With r²SCAN, we obtain for Ac$_{2}$GeMoO$_{8}$ in #82 an electrons per atom (filled shells, Ge 4p) of 1.0, a band centre from the valence band top (filled shells, Ge 4p) of -2.99 eV, an electrons per atom (filled shells, Mo 4d) of 3.3, a band centre from the valence band top (filled shells, Mo 4d) of -5.00 eV, an electrons per atom (filled shells, O 2p) of 4.8 and a band centre from the valence band top (filled shells, O 2p) of -2.33 eV. With r²SCAN, we obtain for ZnSb$_{2}$O$_{6}$ in #162 an electrons per atom (filled shells, O 2p) of 5.1 and a band centre from the valence band top (filled shells, O 2p) of -2.42 eV.